Calculated properties

crystal, symmetry, case, theory, remark, result
monoclinic HfO2, P21/c, "interstitial O, charge +1, spin 1/2, about C1 symmetry, nucleus: O with 3 Hf at 2.07 to 2.13 Å and 1 O at 2.20 Å, 2.2 Å from the atom with the most spin", DD-PBE0 on HSE06 geometries, -, isotropic ¹⁷O hyperfine coupling a -32.8 MHz; axial ¹⁷O hyperfine coupling b (A∥ = a + 2b) -34.2 MHz; quadrupole coupling eQVzz/h of ¹⁷O -2.21 MHz; net spin on the atom (in its Voronoi cell) 0.202 electrons
rutile titanium dioxide, -, "Ti vacancy defect (VTi), charge -3, spin 1/2, about C1 symmetry, nucleus: O with 3 Ti at 1.93 to 2.01 Å, 2.66 Å from the atom with the most spin", PBEsol on HSE06 geometries, this charge is never the stable one, isotropic ¹⁷O hyperfine coupling a -4.27 MHz; axial ¹⁷O hyperfine coupling b (A∥ = a + 2b) -6.28 MHz; net spin on the atom (in its Voronoi cell) 0.038 electrons